| formula | symmetry | theory | remark | Al2InGa3As6–Al2InGa3N6 mixing energy (P31m endmembers as reference) [meV/atom] |
|---|---|---|---|---|
| Al2InGa3As2N4 | P1 | rSCAN | doubtful: it includes the strain energy of another functional's geometry | 178.4 |